{"compound": "rhombohedral Al₅SeP₄", "space_group": "R3̄m", "method": "PET-MAD-S 1.6 (machine-learned potential)", "formation energy [eV per atom]": -0.50}
{"compound": "triclinic tantalum pentoxide", "space_group": "P1̄", "system": "on the lattice of V2O5", "method": "HSE06+D3", "remark": "doubtful", "hole mass (harmonic mean over directions) [m_e]": 1.837}
{"compound": "ZnTe", "space_group": "P-3m1", "measured": "ZnTe (F-43m): band gap 2.26 eV (bulk)", "method": "DSH", "calculated band gap [eV]": 1.95}
{"compound": "monoclinic ordered Cu₂ZrTe₂.₅S₀.₅", "space_group": "Cm", "system": "+1.5% biaxial strain in the (001) plane", "method": "DFT-HSE06", "volume [Å³ per atom]": 25.0}
{"compound": "α-As2Te3", "space_group": "C2/m", "system": "-2.4% biaxial strain in the (100) plane", "method": "rev-vdW-DF2", "energy relative to the unstrained cell [meV/atom]": 8.718, "mean in-plane stress, positive in tension [GPa]": -2.057}
{"compound": "trigonal titanium manganese telluride (TiMnTe₄)", "space_group": "P3̄m1", "method": "BEEF-vdW", "formation energy [eV per atom]": -0.45}
{"compound": "orthorhombic ordered CsMg₀.₅Zn₀.₅AgS₂", "space_group": "C222", "method": "DFT (LDA)", "formation energy [eV per atom]": -0.98}
{"compound": "TaNbSe", "space_group": "P4mm", "system": "P4mm order with 54% unlike pairs", "method": "r²SCAN+D3(BJ)+SOC", "density of states within about 0.4 eV of the Fermi level [states/eV per atom]": 0.532}
{"compound": "monoclinic XeC₂O₄F₂", "space_group": "C2/m", "system": "-1.5% biaxial strain in the (100) plane", "method": "rVV10", "remark": "doubtful", "hole mass (harmonic mean over directions) [m_e]": 4.176}
{"compound": "monoclinic ZnCdHg₄S₂Se₄", "space_group": "Cm", "system": "+1.5% biaxial strain in the (100) plane", "method": "DFT-r2SCAN", "longest distance from S to its first shell of neighbours [Å]": 2.610, "strain normal to the (100) plane [%]": -1.632}
{"compound": "tetragonal FeIr₆Cu intermetallic", "space_group": "P4/mmm", "method": "r²SCAN+SOC", "density of states within about 0.2 eV of the Fermi level [states/eV per atom]": 1.020, "largest spin moment on one atom [μB]": 3.149, "largest orbital moment on one atom, in size [μB]": 0.092}
{"compound": "tetragonal barium copper sulfur fluoride", "space_group": "P4/nmm", "method": "DFT-PBEsol", "volume [Å³ per atom]": 18.2}
{"compound": "C18H4F4N4S4", "space_group": "P-1", "method": "HISS", "calculated smallest direct gap [eV]": 2.578, "hole mass (harmonic mean over directions) [m_e]": 2.768}
{"compound": "rhombohedral ordered Mg₀.₅Zn₀.₅Se", "space_group": "R3m", "system": "+1.6% biaxial strain in the (10-10) plane", "method": "DFT-HSE06", "volume [Å³ per atom]": 25.2}
{"compound": "PdCu4In3", "space_group": "P3m1", "method": "PET-OMat-S (machine-learned potential)", "formation energy [eV per atom]": 0.16}
{"compound": "rhombohedral ordered Mg₀.₂Cd₀.₈S₀.₆Te₀.₄", "space_group": "R3m", "system": "-1.5% uniaxial strain along [0001]", "method": "DFT-HSE06", "calculated band gap [eV]": 1.11}
{"compound": "trigonal lithium manganese oxide (Li₁₄Mn₂O₉)", "space_group": "P3̄", "system": "+3% biaxial strain in the (0001) plane", "method": "DFT-r2SCAN", "volume [Å³ per atom]": 9.6}
{"compound": "2H-NbS2", "space_group": "P63/mmc", "method": "GFN1-xTB (tight binding)", "remark": "doubtful: it relaxed to a cell whose proportions differ from the given one's by over 8%", "density of states within about 0.2 eV of the Fermi level [states/eV per atom]": 1.395}
{"compound": "alpha-nickel molybdate", "space_group": "C2/m", "measured": "optical gap 2.81 eV (powder, UV-Vis diffuse reflectance)", "method": "GW (G0W0@r²SCAN)", "calculated band gap [eV]": 4.14}
{"compound": "tetragonal Nb₃Al₂ intermetallic", "space_group": "P4/mbm", "method": "DFT-PBEsol", "calculated band gap [eV]": 0.00}
{"compound": "cubic Cr₃Ni intermetallic", "space_group": "Pm3̄n", "method": "DFT-PBEsol", "bulk modulus [GPa]": 271}
{"compound": "tetragonal magnesium gold tin sulfide (MgAu₂SnS₄)", "space_group": "P4̄2m", "method": "DFT-PBEsol", "formation energy [eV per atom]": -0.40}
{"compound": "tetragonal AuCu₂GeTe₄", "space_group": "I4̄2m", "method": "DFT-HSE06", "remark": "doubtful: it includes the strain energy of another functional's geometry", "formation energy [eV per atom]": -0.15}
{"compound": "orthorhombic CsPbBr3", "space_group": "Pnma", "system": "+2% uniaxial strain along [001]", "method": "MACE-MPA-0 (machine-learned potential)", "energy relative to the unstrained cell [meV/atom]": 0.641, "uniaxial stress, positive in tension [GPa]": 0.257}